compound, theory, remark, result
ZnIn2Te4 (100) deposited on AlInP2 (001) [zincblende (100)], r2SCAN+rVV10, -, ideal work of separation 0.394 J/m2; minimum interfacial distance 2.49 Å; dipole potential step across the interface 0.520 eV
BiNbO4 (010) deposited on Ba3SiO5 (110), r2SCAN+rVV10, -, ideal work of separation 1.52 J/m2; minimum interfacial distance 2.02 Å; dipole potential step across the interface 1.25 eV
I4/mmm Ca4As2O(001) on R-3m Bi2Te2Se(0001), r2SCAN+rVV10, -, ideal work of separation 0.430 J/m2; minimum interfacial distance 3.19 Å; dipole potential step across the interface -0.646 eV
"CaSnF6 (11-20) deposited on ScAlN2 (100) [wurtzite (11-20)], lattice match 2", r2SCAN+rVV10, -, ideal work of separation 2.14 J/m2; minimum interfacial distance 1.74 Å; dipole potential step across the interface -0.0717 eV
hexagonal Co (0001) deposited on AlP (111)A, r2SCAN+rVV10, this method failed a lab check: work of separation, ideal work of separation 2.37 J/m2
Ba3In2O6 (001) deposited on BaSe (100), r2SCAN+rVV10, -, ideal work of separation 0.583 J/m2; minimum interfacial distance 2.79 Å; dipole potential step across the interface -0.633 eV
"Rb2HgO2 (101) deposited on Li3P (10-10), lattice match 2", r2SCAN+rVV10, -, ideal work of separation 0.624 J/m2; minimum interfacial distance 1.87 Å; dipole potential step across the interface -1.21 eV
"NaTmS2 (10-14) deposited on Si (110), lattice match 3", r2SCAN+rVV10, -, ideal work of separation 0.765 J/m2; minimum interfacial distance 2.26 Å; dipole potential step across the interface -1.63 eV
MgTe (10-10) deposited on Xe (111), r2SCAN+rVV10, -, ideal work of separation 0.149 J/m2; minimum interfacial distance 3.64 Å; dipole potential step across the interface 0.529 eV
MgAl2C2 (0001) deposited on Ba3V2O8 (0001), r2SCAN+rVV10, -, ideal work of separation 0.355 J/m2; minimum interfacial distance 2.06 Å; dipole potential step across the interface 3.31 eV
Fm-3m CaS(100) on F-43m AlP(110), r2SCAN+rVV10, -, ideal work of separation 0.407 J/m2; minimum interfacial distance 2.39 Å; dipole potential step across the interface -1.30 eV
Fm-3m Ag(100) on Cmce Ba5Sb4(100), r2SCAN+rVV10, this method failed a lab check: work of separation, ideal work of separation 1.42 J/m2
1T'-MoTe2 (001) deposited on Ge2As2Te5 (0001), r2SCAN+rVV10, this method failed a lab check: work of separation, ideal work of separation 0.296 J/m2
Mg2NF (001) deposited on hexagonal MoTe2 (0001), r2SCAN+rVV10, -, ideal work of separation 0.455 J/m2; minimum interfacial distance 3.04 Å; dipole potential step across the interface -0.113 eV
YPt2 (110) deposited on Ti (10-11), r2SCAN+rVV10, -, ideal work of separation 4.42 J/m2; minimum interfacial distance 2.43 Å; work function difference (film minus the substrate) 0.541 eV
Fm-3m TaC(100) on Fm-3m Pt(100), r2SCAN+rVV10, -, ideal work of separation 3.57 J/m2; minimum interfacial distance 2.18 Å; work function difference (film minus the substrate) -2.18 eV
InSb (110) deposited on Sb2Se3 (100), r2SCAN+rVV10, -, ideal work of separation 0.236 J/m2; minimum interfacial distance 2.65 Å; dipole potential step across the interface -0.0945 eV
PbTe (111) deposited on RuP2 (010), r2SCAN+rVV10, -, ideal work of separation 0.544 J/m2; minimum interfacial distance 2.83 Å; dipole potential step across the interface -1.16 eV
P4/mmm TiAlN2(001) [rock salt (100)] on Fm-3m TiN(100), r2SCAN+rVV10, -, ideal work of separation 4.04 J/m2; minimum interfacial distance 2.04 Å; work function difference (film minus the substrate) -1.08 eV
TiN (100) deposited on SnO2 (110), r2SCAN+rVV10, this method failed a lab check: work of separation, ideal work of separation 1.84 J/m2
TiTc (111) deposited on Ag (111), r2SCAN+rVV10, -, ideal work of separation 2.81 J/m2; minimum interfacial distance 2.69 Å; work function difference (film minus the substrate) -0.261 eV
ScPtSb (100) deposited on BaSnO3 (100), r2SCAN+rVV10, -, ideal work of separation 1.97 J/m2; minimum interfacial distance 1.97 Å; dipole potential step across the interface 0.252 eV
La2Hf2O7 (110) deposited on FeSi (110), r2SCAN+rVV10, -, ideal work of separation 1.08 J/m2; minimum interfacial distance 1.70 Å; dipole potential step across the interface -2.22 eV
KCuO2 (110) deposited on rhombohedral MoS2 (0001), r2SCAN+rVV10, -, ideal work of separation 0.289 J/m2; minimum interfacial distance 3.19 Å; dipole potential step across the interface -0.863 eV
FeB (001) deposited on BaWO4 (001), r2SCAN+rVV10, this method failed a lab check: work of separation, ideal work of separation 0.998 J/m2
"cubic La (100) deposited on NiSb2 (010), lattice match 3", r2SCAN+rVV10, -, ideal work of separation 2.40 J/m2; minimum interfacial distance 2.85 Å; work function difference (film minus the substrate) -1.78 eV
PbTi3O7 (100) deposited on cubic GeTe (110), r2SCAN+rVV10, -, ideal work of separation 0.244 J/m2; minimum interfacial distance 3.38 Å; dipole potential step across the interface 0.00682 eV
ThSe (100) deposited on LaSe (100), r2SCAN+rVV10, -, ideal work of separation 1.57 J/m2; minimum interfacial distance 2.97 Å; work function difference (film minus the substrate) 0.321 eV
HfS2 (0001) deposited on tetragonal ZrO2 (101), r2SCAN+rVV10, -, ideal work of separation 0.440 J/m2; minimum interfacial distance 3.12 Å; dipole potential step across the interface -0.627 eV
P-31m CdAs2O6(10-11) on P63/mmc MoTe2(0001), r2SCAN+rVV10, -, ideal work of separation 0.376 J/m2; minimum interfacial distance 3.11 Å; dipole potential step across the interface 0.628 eV
Sb (0001) deposited on MgSe (100), r2SCAN+rVV10, this method failed a lab check: work of separation, ideal work of separation 0.375 J/m2
Bi2Ir2O7 (100) deposited on SnO (001), r2SCAN+rVV10, this method failed a lab check: work of separation, ideal work of separation 0.433 J/m2